DFT results

r2SCAN+rVV10 with HSE06 band edges run on cubic GaP(110)/tetragonal CaWO4(001) interface, fit 2 finished: valence band offset ΔE_v (positive if lower in CaWO4) = 3.30 eV, conduction band offset ΔE_c (positive if lower in CaWO4) = -0.0634 eV
r2SCAN+rVV10 with HSE06 band edges run on I41/a BaMoO4(112) on C2/c LaNbO4(010) finished: valence band offset ΔE_v (positive if lower in LaNbO4) = -0.517 eV, conduction band offset ΔE_c (positive if lower in LaNbO4) = -0.253 eV
r2SCAN+rVV10 with HSE06 band edges run on Pa-3 RuTe2(100) on F-43m CdTe(100) finished: valence band offset ΔE_v (positive if lower in CdTe) = 0.282 eV, conduction band offset ΔE_c (positive if lower in CdTe) = -0.308 eV
r2SCAN+rVV10 with HSE06 band edges run on orthorhombic BaTiO3(010)/cubic Sc4C3(110) interface finished: valence band offset ΔE_v (positive if lower in Sc4C3) = -4.11 eV, conduction band offset ΔE_c (positive if lower in Sc4C3) = -1.57 eV
r2SCAN+rVV10 with HSE06 band edges run on cubic NaF(100)/monoclinic BiVO4(010) interface finished: valence band offset ΔE_v (positive if lower in BiVO4) = -2.06 eV, conduction band offset ΔE_c (positive if lower in BiVO4) = 3.63 eV
r2SCAN+rVV10 with HSE06 band edges run on cubic BaO(100)/orthorhombic Ca2Ge(001) interface finished: valence band offset ΔE_v (positive if lower in Ca2Ge) = -3.34 eV, conduction band offset ΔE_c (positive if lower in Ca2Ge) = -0.804 eV
r2SCAN+rVV10 with HSE06 band edges run on tetragonal CaHCl(001)/hexagonal ZnO(11-20) interface finished: valence band offset ΔE_v (positive if lower in ZnO) = 0.316 eV, conduction band offset ΔE_c (positive if lower in ZnO) = 2.72 eV
r2SCAN+rVV10 with HSE06 band edges run on F-43m AlAs(110) on I4/mmm Rb2HgO2(001), fit 2 finished: valence band offset ΔE_v (positive if lower in Rb2HgO2) = -0.786 eV, conduction band offset ΔE_c (positive if lower in Rb2HgO2) = -2.20 eV